{"formula": "perovskite SrTiO3", "case": "(001) film at +0.5% biaxial strain, space group Ima2, pseudocubic axes a ≤ b", "xc": "PBEsol on r2SCAN+rVV10 geometries", "remark": "not checked against measurements; its symmetry isn't settled", "⟨Z*_aa⟩ of O [e]": -3.16, "mean Born effective charge Z*_bb of O [e]": -3.16, "average Born effective charge of O along the c axis [e]": -3.25}
{"formula": "anatase TiO2:Bi (2 Bi replacing Ti, 1 O vacancy, 16-formula-unit cell)", "case": "lowest-energy arrangement identified, zero stress, space group P-1, ideal anatase cell setting with a ≤ b", "xc": "PBEsol on r2SCAN+rVV10 geometries", "remark": "not checked against measurements; the anatase cell is partly reconstructed", "⟨Z*_aa⟩ of O [e]": -3.01, "mean Born effective charge Z*_bb of O [e]": -3.13, "average Born effective charge of O along the c axis [e]": -2.79}
{"formula": "(Al, Sb) co-doped anatase TiO2 (4 Al_Ti + 4 Sb_Ti in 8 f.u.)", "case": "lowest-energy arrangement identified, zero stress, space group P2/c, ideal anatase cell setting with a ≤ b", "xc": "PBEsol on r2SCAN+rVV10 geometries", "remark": "not checked against measurements", "⟨Z*_aa⟩ of O [e]": -1.93, "mean Born effective charge Z*_bb of O [e]": -1.93, "average Born effective charge of O along the c axis [e]": -1.94}
{"formula": "CaZrO3 perovskite", "case": "(110) epilayer with 0% biaxial strain, sp. gr. P-1, pseudocubic a ≤ b", "xc": "PBEsol on r2SCAN+rVV10 geometries", "remark": "not checked against measurements", "⟨Z*_aa⟩ of O [e]": -2.70, "mean Born effective charge Z*_bb of O [e]": -2.77, "average Born effective charge of O along the c axis [e]": -2.77}
{"formula": "anatase TiO2:Al (2 Al replacing Ti, 1 O vacancy, 24-formula-unit cell)", "case": "lowest-energy arrangement identified, zero stress, space group P2/m, ideal anatase cell setting with a ≤ b", "xc": "PBEsol on r2SCAN+rVV10 geometries", "remark": "not checked against measurements", "⟨Z*_aa⟩ of O [e]": -3.14, "mean Born effective charge Z*_bb of O [e]": -3.00, "average Born effective charge of O along the c axis [e]": -2.75}
{"formula": "rutile TiO2 with 1 Ba for Ti and 1 O vacancy in 16 formula units", "case": "lowest arrangement found, stress-free, space group P1, the ideal rutile cell's axes a ≤ b", "xc": "PBEsol on r2SCAN+rVV10 geometries", "remark": "not checked against measurements; the rutile cell is partly reconstructed; the rutile cell can't hold a distortion that may lower it", "⟨Z*_aa⟩ of O [e]": -2.69, "mean Born effective charge Z*_bb of O [e]": -2.80, "average Born effective charge of O along the c axis [e]": -3.23}
{"formula": "oxygen-deficient Al-doped rutile TiO2 (2 Ti-site Al and 1 O vacancy in 8 f.u.)", "case": "film orientation: (001), biaxial strain: +1%, space group: Cm, configuration: lowest in energy found, axes: ideal rutile cell with a ≤ b", "xc": "PBEsol on r2SCAN+rVV10 geometries", "remark": "not checked against measurements", "⟨Z*_aa⟩ of O [e]": -2.49, "mean Born effective charge Z*_bb of O [e]": -2.49, "average Born effective charge of O along the c axis [e]": -3.02}
{"formula": "LaScO3 perovskite", "case": "epitaxial (110) film, in-plane biaxial strain of -2%, orthorhombic Pnma, pseudocubic cell with a ≤ b", "xc": "PBEsol on r2SCAN+rVV10 geometries", "remark": "not checked against measurements", "⟨Z*_aa⟩ of O [e]": -2.78, "mean Born effective charge Z*_bb of O [e]": -2.78, "average Born effective charge of O along the c axis [e]": -2.69}
{"formula": "rutile TiO2 with 2 Ga for Ti and 1 O vacancy in 8 formula units", "case": "lowest arrangement found, (101) film clamped to the lattice of RuO2, space group P1, the ideal rutile cell's axes", "xc": "PBEsol on r2SCAN+rVV10 geometries", "remark": "not checked against measurements; for one orientation of the dopants", "⟨Z*_aa⟩ of O [e]": -2.84, "mean Born effective charge Z*_bb of O [e]": -2.72, "average Born effective charge of O along the c axis [e]": -3.19}
{"formula": "Ruddlesden-Popper phase Sr3Zr2O7", "case": "(001) film at -2% biaxial strain, space group Cmc21, the ideal Ruddlesden-Popper cell's axes a ≤ b", "xc": "PBEsol on r2SCAN+rVV10 geometries", "remark": "not checked against measurements", "⟨Z*_aa⟩ of O [e]": -2.72, "mean Born effective charge Z*_bb of O [e]": -2.72, "average Born effective charge of O along the c axis [e]": -2.64}
{"formula": "rutile TiO2 with 2 Al for Ti and 1 O vacancy in 8 formula units", "case": "lowest arrangement found, (110) film clamped to the lattice of MoO2, space group P1, the ideal rutile cell's axes a ≤ b", "xc": "PBEsol on r2SCAN+rVV10 geometries", "remark": "not checked against measurements", "⟨Z*_aa⟩ of O [e]": -2.39, "mean Born effective charge Z*_bb of O [e]": -2.36, "average Born effective charge of O along the c axis [e]": -3.07}
{"formula": "Sr-substituted SrTiO3 perovskite (1 Sr replacing Ti, 1 O vacancy, 8-f.u. cell)", "case": "minimum-energy configuration among those sampled, fully optimized, P1 symmetry, a ≤ b ≤ c in pseudocubic notation", "xc": "PBEsol on r2SCAN+rVV10 geometries", "remark": "not checked against measurements", "⟨Z*_aa⟩ of O [e]": -2.81, "mean Born effective charge Z*_bb of O [e]": -2.82, "average Born effective charge of O along the c axis [e]": -2.74}
{"formula": "oxygen-deficient Ga-doped rutile TiO2 (2 Ti-site Ga and 1 O vacancy in 8 f.u.)", "case": "film orientation: (110), biaxial strain: 0%, space group: Cm, configuration: lowest in energy found, axes: ideal rutile cell with a ≤ b", "xc": "PBEsol on r2SCAN+rVV10 geometries", "remark": "not checked against measurements; for one orientation of the dopants", "⟨Z*_aa⟩ of O [e]": -2.75, "mean Born effective charge Z*_bb of O [e]": -2.75, "average Born effective charge of O along the c axis [e]": -3.19}
{"formula": "Ti-site co-substituted SrTiO3 perovskite (1 Al + 1 Ta, 8-f.u. cell)", "case": "Pm-symmetry configuration, lowest in energy of those found, stress σ = 0, pseudocubic directions with c ≥ b ≥ a", "xc": "PBEsol on r2SCAN+rVV10 geometries", "remark": "not checked against measurements", "⟨Z*_aa⟩ of O [e]": -3.02, "mean Born effective charge Z*_bb of O [e]": -3.02, "average Born effective charge of O along the c axis [e]": -3.09}
{"formula": "perovskite SrTiO3 with 1 In for Ti and 1 Ta for Ti in 4 formula units", "case": "lowest arrangement found, stress-free, space group P1, pseudocubic axes a ≤ b ≤ c", "xc": "PBEsol on r2SCAN+rVV10 geometries", "remark": "not checked against measurements", "⟨Z*_aa⟩ of O [e]": -2.78, "mean Born effective charge Z*_bb of O [e]": -2.79, "average Born effective charge of O along the c axis [e]": -2.87}
{"formula": "SrTiO3 perovskite", "case": "(111) film clamped to the lattice of SrVO3, space group P-1, pseudocubic axes a ≤ b ≤ c", "xc": "PBEsol on r2SCAN+rVV10 geometries", "remark": "not checked against measurements", "⟨Z*_aa⟩ of O [e]": -3.26, "mean Born effective charge Z*_bb of O [e]": -3.27, "average Born effective charge of O along the c axis [e]": -3.27}
{"formula": "a (001) superlattice of rock-salt MgO and BeO", "case": "7 and 1 cation planes in turn, stress-free, space group P21, pseudocubic axes a ≤ b", "xc": "PBEsol on r2SCAN+rVV10 geometries", "remark": "not checked against measurements; functionals give different space groups", "⟨Z*_aa⟩ of O [e]": -1.93, "mean Born effective charge Z*_bb of O [e]": -1.96, "average Born effective charge of O along the c axis [e]": -1.97}
{"formula": "Sr3Ti2O7:La,Al (RP structure, 2 La_Sr and 2 Al_Ti per 2 f.u.)", "case": "lowest arrangement found, stress-free, space group Cmcm, the ideal Ruddlesden-Popper cell's axes a ≤ b", "xc": "PBEsol on r2SCAN+rVV10 geometries", "remark": "not checked against measurements", "⟨Z*_aa⟩ of O [e]": -2.63, "mean Born effective charge Z*_bb of O [e]": -2.63, "average Born effective charge of O along the c axis [e]": -2.51}
{"formula": "periodic (110) heterostructure of rutile-structured TiO2 and HfO2", "case": "alternating 3 and 1 cation layers, stress-free, space group Pm, axes of the ideal rutile cell with a ≤ b", "xc": "PBEsol on r2SCAN+rVV10 geometries", "remark": "not checked against measurements; the rutile cell can't hold a distortion that may lower it", "⟨Z*_aa⟩ of O [e]": -2.80, "mean Born effective charge Z*_bb of O [e]": -2.80, "average Born effective charge of O along the c axis [e]": -3.47}
{"formula": "Be-alloyed rock-salt MgO containing 4 Be in place of Mg per 16 formula units", "case": "one special quasirandom structure, (111) film biaxially strained by +2%, space group P1, pseudocubic a ≤ b ≤ c", "xc": "PBEsol on r2SCAN+rVV10 geometries", "remark": "not checked against measurements; for one orientation of the dopants", "⟨Z*_aa⟩ of O [e]": -1.95, "mean Born effective charge Z*_bb of O [e]": -1.95, "average Born effective charge of O along the c axis [e]": -1.94}
{"formula": "(Bi, H) co-doped rutile TiO2 (1 Ti-site Bi and 1 interstitial H in 8 f.u.)", "case": "most stable ordering identified (P1), optimized at zero stress, undistorted rutile axes labeled so that a ≤ b", "xc": "PBEsol on r2SCAN+rVV10 geometries", "remark": "not checked against measurements", "⟨Z*_aa⟩ of O [e]": -2.78, "mean Born effective charge Z*_bb of O [e]": -2.84, "average Born effective charge of O along the c axis [e]": -3.34, "⟨Z*_aa⟩ of H [e]": 0.86, "mean Born effective charge Z*_bb of H [e]": 0.45, "average Born effective charge of H along the c axis [e]": 0.35}
{"formula": "oxygen-deficient Sc-doped rutile TiO2 (2 Ti-site Sc and 1 O vacancy in 8 f.u.)", "case": "film orientation: (001), biaxial strain: -2%, configuration: lowest-energy found, space group: Imm2, axes: ideal rutile (a ≤ b)", "xc": "PBEsol on r2SCAN+rVV10 geometries", "remark": "not checked against measurements", "⟨Z*_aa⟩ of O [e]": -2.76, "mean Born effective charge Z*_bb of O [e]": -2.76, "average Born effective charge of O along the c axis [e]": -3.11}
{"formula": "anatase TiO2 co-doped with 1 Sc on Ti and 1 Cl on O sites per 8 formula units", "case": "most stable of the configurations tested, unstressed, P1 space group, axes in the ideal anatase setting with a ≤ b", "xc": "PBEsol on r2SCAN+rVV10 geometries", "remark": "not checked against measurements; functionals give different space groups", "⟨Z*_aa⟩ of O [e]": -3.14, "mean Born effective charge Z*_bb of O [e]": -2.85, "average Born effective charge of O along the c axis [e]": -2.83, "⟨Z*_aa⟩ of Cl [e]": -0.35, "mean Born effective charge Z*_bb of Cl [e]": -2.14, "average Born effective charge of Cl along the c axis [e]": -0.94}
{"formula": "anatase TiO2:Zn (1 Zn replacing Ti, 1 O vacancy, 8-formula-unit cell)", "case": "minimum-energy configuration among those tried, stress σ = 0, SG Cm, ideal anatase axes a ≤ b", "xc": "PBEsol on r2SCAN+rVV10 geometries", "remark": "not checked against measurements", "⟨Z*_aa⟩ of O [e]": -3.14, "mean Born effective charge Z*_bb of O [e]": -2.64, "average Born effective charge of O along the c axis [e]": -2.76}